Formula  Space group  Case  Theory  Remark  Result
the gas-phase reaction BHBr2 → BBr + HBr  -  -  r2SCAN+rVV10//PBE0-D3(BJ)  not checked against measurements  ΔH_rxn at 298 K 362.3 kJ/mol
Pt in place of one Pd atom 4.5 Å below the Pd(111) surface  -  -  RPBE on rescaled rev-vdW-DF2 geometries  the same calculation in rev-vdW-DF2 missed its lab check on pure metals  formation energy of substitutional Pt on the Pd site (referenced to the elemental solids) -0.08 eV
single lithium adatom on a suspended pristine graphene membrane  -  -  rev-vdW-DF2 on r2SCAN+rVV10 geometries  the same calculation in r2SCAN+rVV10 missed its lab check  E_ads at the most favorable site, referenced to the isolated atom, positive for binding 1.31 eV; relative energy of the permeation transition state (reference: isolated atom) 6.21 eV
MoSn2  P6222  r2SCAN-relaxed structure  GGA-PBEsol  -  ⟨vF⟩ 3.15 ×10⁵ m/s
YGa6  P4/nbm  r2SCAN-relaxed structure  HSE06 + Boltzmann transport with a constant mean free path  the same calculation in r2SCAN missed its lab check; so anisotropic that a polycrystal's value can lie far from the mean  apparent carrier density 1/(e·abs(⟨RH⟩)) at 295 K 1.91 ×10²² cm⁻³; μ_Hall/ℓ (T = 295 K, MFP ℓ in nm) 1.25 cm² V⁻¹ s⁻¹
TaN  P-62m  H_i diffusion, direction of maximum diffusivity [001], in H2 at 1 bar, extrapolated from infinite dilution, quantum tunneling and compound phases not considered  r2SCAN+rVV10 + harmonic transition-state theory on rescaled r2SCAN geometries and vibrations  not checked against measurements  log10 permeability in atoms/(m·s) at 100 °C -25.5; log10 permeability in atoms/(m·s) at 400 °C -5.5; log10 permeability in atoms/(m·s) at 800 °C 3.8
amorphous HfO2 with 6.7 OH/nm²  -  reaction [C4H9N]H* + HfCp(NMe2)3 → [C4H9N]Hf(C5H5)(NMe2)2* + HNMe2 (HfCp(NMe2)3 = (cyclopentadienyl)tris(dimethylamido)hafnium) at a full inhibitor layer of butylamine (bound by BuNH2 + OH* → C4H10N* + H2O; 4.2 per nm²), 1.19 nm² surface unit cell, gas-phase pressure of 10 Pa  transition-state theory on HSE06-D3(BJ)//r2SCAN+rVV10  not checked against measurements; a higher saddle may lie on the way; one patch of a glass that a learned potential made; with estimated vibrations  log10 of the site-normalized net reaction rate in s⁻¹ at 150 °C, with competing channels neglected -35.6; log10 of the site-normalized net reaction rate in s⁻¹ at 250 °C, with competing channels neglected -30.1; log10 of the site-normalized net reaction rate in s⁻¹ at 350 °C, with competing channels neglected -26.4
gas-phase dissociative ionization e⁻ + SnMe3(Me-amd) → SnMe2(Me-amd) + CH3⁺ + 2 e⁻  -  Me-amd: N,N'-dimethylacetamidinato  ωB97M-V//ωB97X-D3(BJ)  not checked against measurements  thermochemical threshold at 0 K 12.65 eV